Computed values

| Compound | Symmetry | Functional | Remark | Result |
|---|---|---|---|---|
| Ba4Be3Si20 | No. 223 | r²SCAN | - | V/N 20.1 A^3/atom |
| Ti7VRu16Ge8 | No. 225 | r²SCAN | - | site magnetic moment (max.) 1.03 μB; μ_0M_s 0.03 T; unsigned degree of spin polarisation at EF 46 % |
| Ca3TbAlTi3O12(10-1) surface | No. 7 | r²SCAN | - | surface energy γ 1.44 J/m2 |
| CaZn3Fe8O16 | No. 5 | r²SCAN+U | - | E_f -1.80 eV per atom |
| Mn3Ni24Ge4Sb | No. 221 | r²SCAN | - | calculated density 9.11 g/cm³; cohesive energy per atom 4.54 eV per atom; electronic density of states at the Fermi level N(EF) 0.60 per eV per atom |
| VCuSi2 | No. 51 | r²SCAN | - | calculated density 5.65 g/cm³; energy relative to competing phases 99 meV per atom; cohesive energy per atom 4.73 eV per atom; electronic density of states at the Fermi level N(EF) 0.36 per eV per atom |
| K3OsNb2O9 | No. 123 | r²SCAN | - | calculated density 5.68 g/cm³; energy relative to competing phases 13 meV per atom; cohesive energy per atom 5.60 eV per atom |
| Li8Mn3Sn4O15 | No. 12 | r²SCAN+U | - | E_f -2.09 eV per atom |
| Cr2N | Pnnm | r²SCAN | - | site magnetic moment (max.) 2.12 μB; μ_0M_s 0.00 T; unsigned degree of spin polarisation at EF 0.00 %; energy change from FM to the most stable non-FM ordering -264 meV per magnetic atom |
| Cu2GeSb2S6(100) surface | No. 112 | r²SCAN+rVV10 | may be polar | surface energy γ 0.64 J/m2 |
| Li4CoFeS4 | No. 7 | r²SCAN | - | bulk modulus B0 34 GPa |
| CsRbAu2 | No. 38 | r²SCAN | - | calculated density 6.66 g/cm³; energy relative to competing phases 5 meV per atom; cohesive energy per atom 2.40 eV per atom |